Simulation summary

Task: estimate the r2SCAN result for EuRuTeO6 (P-31c).
Answer: cell volume per atom 13 A^3/atom

Q: What does r²SCAN+U give for Rb2AgCoO4 (Amm2)?
A: The average volume of rubidium atoms by Bader partitioning is 27.0 Å³, the average volume of silver atoms by Bader partitioning is 20.3 Å³, the average volume of cobalt atoms by Bader partitioning is 14.1 Å³ and the average volume of oxygen atoms by Bader partitioning is 16.9 Å³.

Q: What does r²SCAN+rVV10 shifted to the HSE06 gap give for C14H9BrOS (P21)?
A: The n (E ∥ b, λ = 589 nm) is 1.90, the real part of the refractive index at 589 nm with the electric field 42° off the a axis is 1.94 and the 589 nm refractive index for polarization 41° off the c-axis is 1.99.

Q: What does r2SCAN give for La2WO4(TeO3)2 (C2/c)?
A: The EFG V_zz (Te) is -45.7 ×10²¹ V/m² and the asymmetry parameter η of the Te EFG tensor is 0.10.

Q: What does r²SCAN+rVV10 give for Li3LuBr6 (C2)?
A: The ΔE(VB1–VB2) is 0.00 eV.

Q: What does r2SCAN give for Ba5Eu (Cmmm)?
A: The resistivity–mean free path product along the worst axis is 90.8 ×10⁻¹⁶ Ω m² and the transport spin polarization is -13 %.

Task: estimate the r²SCAN+U result for Mn(CO3)2 (P21/c).
Answer: EFG V_zz (Mn) -0.47 ×10²¹ V/m², asymmetry parameter η of the Mn EFG tensor 0.96, magnitude of the Mn quadrupole coupling constant 3.72 MHz, highest ν_NQR(Mn) 0.991 MHz, EFG V_zz (C) 2.63 ×10²¹ V/m² and asymmetry parameter η of the C EFG tensor 0.05

Q: What does r2SCAN give for Gd3PdAl3Ge2 (P-62m)?
A: The Drude plasma energy ħΩ_p is 2.12 eV, the RMS Fermi velocity is 3.25 ×10⁵ m/s, the ρ_0λ product is 37.8 ×10⁻¹⁶ Ω m², the ħω_p,min is 2.10 eV, the maximum Drude plasma frequency is 2.17 eV and the ρλ product along the best axis is 37.4 ×10⁻¹⁶ Ω m².

Q: What does r2SCAN give for ZrV4B2 (Cmmm)?
A: The interband ε_2 at 0.5 eV is 127, the interband ε_2 at 0.75 eV is 69, the interband ε_2 at 1 eV is 41, the interband ε_2 at 1.25 eV is 29, the interband ε_2 at 1.5 eV is 24 and the interband ε_2 at 2 eV is 21.

Q: What does r²SCAN+rVV10 give for C10H12MnN6O2Se2 (P21/c)?
A: The shortest O–H bond length is 0.98 Å, the shortest C–H bond length is 1.08 Å, the shortest C–N bond length is 1.17 Å, the shortest C–Se bond length is 1.78 Å and the shortest Mn–N bond length is 2.15 Å.

Task: estimate the r2SCAN result for SrNiRhAl5 (Imm2).
Answer: C_abs/V of a small sphere in water (400–700 nm) 21 μm²/μm³ and C_abs/V of a small sphere in water (700–1350 nm) 5.3 μm²/μm³

Q: What does r2SCAN give for Hf3NiAu2Al3 (P-62m)?
A: The mean net atomic charge of Hf from Bader analysis is 1.68 e, the mean net atomic charge of Ni from Bader analysis is -3.07 e, the mean net atomic charge of Au from Bader analysis is -2.99 e and the mean net atomic charge of Al from Bader analysis is 1.33 e.